adsorbate-free Pt (111) facet, C atom (in C9H15Pt; bonded to 2 H and C, and to Pt of the surface) of the adsorbed product of the step Pt(MeCp)Me3 → C9H15Pt* + H* (Pt(MeCp)Me3 dissociates at a C-H bond of the ring's methyl), surface concentration Γ = 0.94 nm⁻² by r²SCAN ΔSCF on r²SCAN+rVV10 geometries (remark: its lab check passed, but had no case like this; the program warned about the relaxation's electronic state; the product may have lower forms) => C 1s binding energy (referenced to the Fermi level, calibrated to one measured line) 283.87 eV
trigonal divanadium nitride (space group P3̄1m), Cᵢ diffusion, carbon substitutes for and ejects a lattice nitrogen atom during migration, within the (001) plane, where diffusion is slowest by r²SCAN+rVV10 + harmonic transition-state theory on rescaled r²SCAN geometries and vibrations (remark: not checked against measurements; the lowest interstitial has a host atom off its site, which may take a high barrier to reach; in the undisturbed crystal it would dissolve less, bind to vacancies more strongly and perhaps move faster; one saddle of the network is mostly a move of host atoms, with an assumed prefactor) => log₁₀ D (D in m²/s) at 100 °C -43.2, log₁₀ D (D in m²/s) at 400 °C -26.9, log₁₀ D (D in m²/s) at 800 °C -19.4, activation energy for diffusion from the Arrhenius slope at 400 °C 2.69 eV, log₁₀ of the diffusivity prefactor in m²/s at 400 °C -6.8
MoI₄* → MoI₃* + I* over Si-terminated Mo₃Si(110) in the presence of 7.4 CH₃ per nm², surface cell area 1.35 nm² by optB88-vdW//rev-vdW-DF2 (remark: the same calculation in rev-vdW-DF2 missed its lab check on clean surfaces' barriers; the layer has a lower arrangement that the search missed; the layer rearranges into a higher form than its reference, and a lower one may exist; only an estimate, as no saddle converged) => reaction barrier measured from the adsorbed reactant 0.70 eV
otherwise clean Si₀.₅Ge₀.₅(001)-(2×1) coherently strained to Si (−2.0% strain), reaction Si2H5* → SiH2* + SiH3* (decomposition of an adsorbed fragment; the group's SiH3 moves to a surface Si atom that is two bonds from its site, and its Si atom bonds to a surface Ge atom that is two bonds from its site) at the two atoms of one dimer (Si-Si2H5 and Si-H), 2.36 nm² surface cell by rev-vdW-DF2//r²SCAN+rVV10 (remark: not checked against measurements; one random arrangement of the alloy; the reference surface isn't in its lowest form) => ΔE to the best-site product found -0.64 eV
Ir(111) (clean surface), ordered monolayer of the phosphonic acid C6H6F9O3P (R-PO(OH)2 → RPO3H* + ½ H2, R = 1H,1H,2H,2H-perfluorohexyl), packing density 2.62 molecules/nm², 1 per supercell by r²SCAN+rVV10 on rev-vdW-DF2 geometries (remark: not checked against measurements; a thicker slab probably binds a little more strongly) => reaction energy per molecule relative to the uncoated surface and gas-phase molecules (negative = favorable) -1.82 eV
amorphous In-Ga-Zn oxide (In:Ga:Zn = 5:1:6), O atom (neighbours Zn at 2.01 Å (which has 5 O), Zn at 2.02 Å (4 O), Zn at 2.12 Å (4 O), In at 2.21 Å (5 O)), defect-free, quenched sample 7 by LAK ΔSCF on r²SCAN geometries (remark: not checked against measurements; a learned potential made the glass) => O 1s core-level binding energy shift relative to the O average in the defect-free film -0.20 eV
cubic diamond (carbon), substitutional Co, charge -2, spin 3/2, about Td symmetry, nucleus: C with 4 C at 1.54 Å, 4.62 Å from the atom with the most spin, mean of 4 alike by DFT-HSE06 => ¹³C hyperfine A-tensor eigenvalue closest to zero 1.03 MHz, ¹³C hyperfine principal value A2 (intermediate in magnitude) 1.03 MHz, largest-magnitude principal component of the carbon-13 HFC tensor 1.48 MHz, core spin-polarisation contribution to the ¹³C Fermi contact term 0.00 MHz
the gas-phase oxidative addition Ru(CH2CHCH2)2 + NH3 → RuH(CH2CHCH2)2(NH2) by r²SCAN-D4//ωB97X-D3(BJ) (remark: the same calculation in ωB97M-V missed its lab check on activation energies) => enthalpy of activation at 298 K (singlet pathway, from separated reactants) -8.5 kJ/mol
interfacial diffusion of Cl at the Rh(111)/α-Al₂O₃(0001) coincidence interface with Al termination, domain-matched at 3:1 surface unit cells, 30° twist, Al₂O₃ carrying strains of -2.2% and -2.2% by DFT-PBEsol (remark: the same calculation in r2SCAN missed its lab check; an idealized interface; the cell's two interfaces act on each other across the thin layer) => relative energy of substitutional Cl, referenced to the most stable Cl state there 0.59 eV, energy of the Cl_Rh–v_Rh pair above the most favourable Cl configuration there 0.00 eV
GaMe3 adsorbed on bare β-Si3N4(10-10), coverage 0.76 per nm², reacted: split into GaCH3 (on N) and 2 × CH3 (on Si), 2 Ga-C bonds opened by rev-vdW-DF2//r²SCAN+rVV10 (remark: not checked against measurements; other products may be lower) => adsorption energy with surface reaction, referenced to the gas-phase molecule (exothermic negative) -6.90 eV
wurtzite aluminum nitride, N monovacancy neighboring substitutional B on the Al site, charge 0, spin 1/2, about Cs symmetry, nucleus: Al with 4 N at 1.88 to 1.91 Å, 2.87 Å from the atom with the most spin, mean of 2 alike, the lower in isotropic coupling's size of 2 such by r²SCAN on HSE06 geometries => ²⁷Al nuclear quadrupole coupling constant (NQCC) 2.33 MHz, Voronoi spin population of the atom 0.014 electrons
HfO₂ in the tetragonal P42/nmc phase with 3.12% calcium and 6.25% tantalum substitution on the cation sublattice, 0 GPa, Hf₂₉Ta₂CaO₆₄ quasirandom supercell, single configuration by r²SCAN+rVV10 (remark: the tetragonal cell is distorted, and is tetragonal only on average) => mean BEC of Ta 6.28 e, mean BEC of Hf 5.26 e, mean BEC of Ca 2.51 e, mean BEC of O -2.62 e
the reaction SiH2I2* → SiH2I* + I* on Ru/Si-terminated CsCl-type RuSi(110) precovered with 14.4 Si per nm², 0.97 nm² cell by optB88-vdW//rev-vdW-DF2 (remark: the same calculation in rev-vdW-DF2 missed its lab check on clean surfaces' barriers; the surface itself rearranges) => transition-state energy relative to the separately adsorbed products 1.51 eV
Al(CH3CH(CH2)CH3)2(Me-amd) adsorbed on Al-terminated θ-CuAl2(001), Me-amd: N,N'-dimethylacetamidinate by detailed balance with unit sticking on r²SCAN+rVV10//rev-vdW-DF2 (remark: the same calculation in rev-vdW-DF2 missed its lab check on binding energies) => log10 k_des(200 °C) in s⁻¹ -0.2
zinc-blende GaAs (space group F-43m), vacancy of As next to interstitial H, charge +2, C3v symmetry, local vibrational mode: the highest of 2, mainly a stretch of Ga-H by RPBE at r²SCAN's lattice => harmonic wavenumber for a supercell of 64 lattice sites with single-k-point sampling 1519 cm^-1
InMe3 adsorbed on Ge(100)-(2×1), with one SH and one H on each dimer, and every SH on the same side of the row, 0.78 intact molecules per nm² by RPBE-D3//r²SCAN+rVV10 (remark: not checked against measurements; at best metastable, as a reacted form is lower in r2SCAN+rVV10) => adsorption energy, defined as E(adsorbate/surface) − E(surface) − E(free adsorbate) -0.60 eV
bare Ru(0001), ordered monolayer of the thiol C6H5F9S (R-SH → RS* + ½ H2, R = 1H,1H,2H,2H-perfluorohexyl), 3.17 molecules per nm², 2 per cell by rev-vdW-DF2 (remark: this kind of calculation missed its lab check) => d_SAM (top uncoated-surface atom to top adsorbate atom, excl. H) 8.8 Å
4H-silicon carbide (space group P6₃mc), interstitial O neighboring substitutional Ga on the Si site, 4H polytype, charge 0, spin 1/2, on the quasi-cubic site of Si, about Cs symmetry, nucleus: Si with 4 C at 1.81 to 1.88 Å, 1.81 Å from the atom with the most spin, mean of 2 alike by DFT-HSE06 => Voronoi spin population of the atom 0.008 electrons, site-projected net spin of s character (PAW sphere) -0.004 electrons, p-projected spin magnetization within the atom's PAW sphere -0.011 electrons, atomic d spin population ρd (PAW sphere) 0.012 electrons
wurtzite zinc oxide, substitutional Re on the Zn site, M_tot = 1 μ_B at q = +4, M_tot = 2 μ_B at q = +3 by DFT-HSE06 (remark: an unsure charge correction) => (+3/+4) thermodynamic transition level above the valence band edge 0.09 eV, (+3/+4) thermodynamic transition level below the conduction band edge 2.45 eV
ZrB2 (space group P6/mmm), Ti migration by the vacancy mechanism, on Zr's site, paired with a vacancy of Zr by DFT-r2SCAN (remark: this method missed its lab check; may not be converged with the cell's size) => diffusion activation energy at constant vacancy concentration 5.75 eV
hexagonal tungsten carbide (space group P6̄m2), Ge dissolved, Δμi ≤ 0 and vacancy E_f ≥ 0 as the only bounds on the rich limits, no limits from other compounds by DFT-r2SCAN (remark: not checked against measurements) => equilibrium activation energy for diffusion by the interstitial mechanism, relative to its most stable site (W-rich limit) 6.29 eV, equilibrium activation energy for diffusion by the interstitial mechanism, relative to its most stable site (C-rich limit) 5.83 eV
unsupported (100) slab of rutile TiO₂ (space group P42/mnm) containing 6 cation layers, p(2×2), both faces with 1 O replaced by 2 Cl apiece, per 54 Å² cell by r²SCAN+rVV10 (remark: not checked against measurements; the k-mesh can miss a band edge) => average ionization potential of the two surfaces 8.20 eV, EA (average of both surfaces) 5.75 eV, theoretical band gap Eg (counting any surface states) 2.5 eV
alpha-Al2O3 (space group R-3c), Cl on O's site, net spin 1 μB at charge 0 and 0 μB at charge -1 by HISS (remark: one charge is never the lowest (negative U); such barriers missed their lab check, and real ones can be far lower) => classical thermal barrier for electron capture from the 1D configuration-coordinate model, starting charge state 0 0.05 eV, Eb (Marcus), electron capture, q = 0 0.04 eV
amorphous In-Ga-Zn oxide (In:Ga:Zn = 3:1:1), In atom (bonded to 5 O and 1 H; to 6 O without the defect; 2.01 Å from the defect) at an O vacancy with one H 3.6 Å away (charge -1; as H on metal; the missing O was bonded to 2 In and 1 Zn; the metals nearest to the vacant site are In at 1.6 Å, In at 2.1 Å, In at 2.2 Å, Zn at 2.6 Å and Zn at 3.1 Å) by DFT-r2SCAN (remark: such values missed their lab check, which had only other elements; a learned potential made the glass; it may ionize in a larger cell; metals trap two of the electrons, and in HSE06 such forms are almost never as stable as charge +1) => C_Q (e²qQ/h) of ¹¹⁵In -172 MHz, electric field gradient asymmetry parameter 0.59
Zn(C₂H₅)₂ adsorbed on (CH₃)₃CN-precovered Mo(110) with 2.9 (CH₃)₃CN per nm², surface cell area 1.75 nm² by rev-vdW-DF2 (remark: this method missed its lab check on clean surfaces; an adsorbed state may be short-lived; only a state on top of the layer, and a chemisorbed one may have been missed; it may split as it lands) => energy of adsorption (negative = exothermic) -0.39 eV
F-terminated m-ZrO₂(1̄11) (18.0 F nm⁻²), ligand transfer F* + SiCl3(CH3) → Cl* + SiFCl2(CH3), which hands Cl to a top Zr atom (originally bonded to 5 F and 3 O), 1.33 nm² surface cell by RPBE//r²SCAN+rVV10 (remark: not checked against measurements; the starting site has a lower form; the surface is metastable, as it has a lower form) => adsorption energy of the unreacted molecule (negative = exothermic) 0.33 eV, net reaction energy including product desorption, relative to the separated reactants 0.10 eV, E(adsorbed products) − E(separated reactants) 1.49 eV, desorption energy (E_des) of the gas-phase product -1.39 eV
wurtzite GaN (space group P63mc), Mn on Ga's site next to interstitial F, charge -1, spin 2, about Cs symmetry, nucleus: Ga with 4 N at 1.94 to 1.96 Å, 3.2 Å from the atom with the most spin by DD-PBE0 on HSE06 geometries (remark: the isotropic part lacks core polarization) => A_iso(⁶⁹Ga) 17.8 MHz, Ga-69 dipolar hyperfine constant A_dip (A∥ = A_iso + 2A_dip) 1.21 MHz
amorphous indium gallium oxide with an atomic In:Ga ratio of 2:1, O atom (bonded to 2 In and 2 Ga; 2.58 Å from the defect) at an O vacancy (charge 0; the missing O was bonded to 1 In and 2 Ga; nearest metals Ga at 1.5 Å, In at 2.1 Å, Ga at 2.1 Å, In at 3.0 Å and In at 3.5 Å) by DFT-r2SCAN (remark: such values missed their lab check; a learned potential made the glass) => ¹⁷O quadrupolar coupling constant C_Q -2.27 MHz, electric field gradient asymmetry parameter 0.19
interstitial F at the coincidence interface of Si-terminated NiSi2(111) with O-terminated α-quartz SiO2(0001), one solute atom per 0.88 nm², matched at 7:4 surface cells, rotated by 19.1°, SiO2 strained by 2.4% and 2.4% by RPBE (remark: not checked against measurements; an idealized interface, with no sites tried inside the SiO2; the partner has distorted) => E_seg at the most stable site, relative to a bulk NiSi₂ interstitial site (negative = bound) -3.80 eV
SiO₂/4H-SiC stack with (0001) and (000-1) interfaces (model 4), O atom (bonded to 1 H at 0.97 Å and 2 Si at 1.76 to 1.87 Å; bonded to the added H; 1.0 Å into the amorphous SiO2 from the interface at the Si face (0001) of 4H-SiC) at a regular C-C bond with added 2 H (charge +2; 0.1 Å into the 4H-SiC from the interface at the Si face (0001) of 4H-SiC) in a stack by PBEsol ΔSCF on HSE06 geometries (remark: atoms' shifts narrowly missed their lab check; one small model of the interface; a bond of the stack has broken; the named bond stays whole, and another breaks) => O 1s core-level shift with respect to the mean binding energy in the interior of a-SiO₂ without the defect 3.05 eV, initial-state O 1s CLS vs. the mean line of the defect-free a-SiO₂ interior 3.52 eV, core-hole screening part of the oxygen 1s XPS peak shift from the mean position inside the defect-free amorphous SiO₂ layer -0.47 eV
amorphous In-Ga-Zn oxide (In:Ga:Zn = 1:1:2), O atom (bonded to 1 In and 2 Zn; 2.83 Å from the defect) at an O vacancy holding one H (charge +1; as H on metal; the missing O was bonded to 2 Ga and 1 Zn; nearest metals Ga at 1.7 Å, Zn at 2.1 Å, Ga at 2.4 Å, Zn at 3.5 Å and Zn at 3.6 Å) by HSE06 on r²SCAN geometries (remark: such values missed their lab check; a learned potential made the glass) => ¹⁷O quadrupolar coupling constant C_Q 3.69 MHz
post-reaction complex for the gas-phase ligand metathesis Si(CH₃)₂(OCH₃)₂ + Al(CH₃)₃ → Si(CH₃)₃(OCH₃) + Al(CH₃O)(CH₃)₂, spin multiplicity 1 by PBE0-D3(BJ)//ωB97X-D3(BJ) (remark: not checked against measurements) => relative enthalpy at 298 K (vs. separated reactants) -115.0 kJ/mol